At the r2SCAN level, Gd₃Ni₆Sn₂ [Im3̄m, no. 229] (remark: the magnetic order is undecided) shows a maximum local magnetic moment of 7.08 Bohr magnetons, a magnetization of 0.05 T, an absolute spin polarisation at the Fermi level of 40 % and a min(E_non-FM) − EFM of -1 meV per magnetic atom.
According to r2SCAN, CaFe₃₁ [Fm3̄m, no. 225] has a maximum local magnetic moment of 2.83 Bohr magnetons, a magnetization of 2.45 T, an absolute spin polarisation at the Fermi level of 73 % and a min(E_non-FM) − EFM of 38 meV per magnetic atom.
According to r2SCAN, Gd₁₂BiNb₃O₂₈ [C2/m, no. 12] (remark: the magnetic order is undecided) has a maximum local magnetic moment of 6.88 Bohr magnetons, a magnetization of 0.54 T and a min(E_non-FM) − EFM of -2 meV per magnetic atom.
According to r2SCAN, Gd₂O₂(SeO₄) [I4̄2m, no. 121] has a maximum local magnetic moment of 6.86 Bohr magnetons, a magnetization of 0.00 T and a min(E_non-FM) − EFM of -4 meV per magnetic atom.
According to r2SCAN, La₅In₂ [Ibam, no. 72] (remark: the magnetic order is undecided) has a maximum local magnetic moment of 0.25 Bohr magnetons, a magnetization of 0.00 T, an absolute spin polarisation at the Fermi level of 0.00 % and a min(E_non-FM) − EFM of -3 meV per magnetic atom.
According to r2SCAN, 6H-Ba₃FeRu₂O₉ has a maximum local magnetic moment of 3.77 Bohr magnetons, a magnetization of 0.00 T, an absolute spin polarisation at the Fermi level of 0.00 % and a min(E_non-FM) − EFM of -15 meV per magnetic atom.
According to r2SCAN+U, Mn₃Nb₆O₁₁ [P3̄m1, no. 164] (remark: the magnetic order is undecided) has a maximum local magnetic moment of 4.21 Bohr magnetons, a magnetization of 0.00 T and a min(E_non-FM) − EFM of -29 meV per magnetic atom.
According to r2SCAN+U, Ca₃CuFe₁₂Ti₁₆O₄₈ [P1, no. 1] (remark: the magnetic order is undecided) has a maximum local magnetic moment of 3.97 Bohr magnetons, a magnetization of 0.10 T and a min(E_non-FM) − EFM of -1 meV per magnetic atom.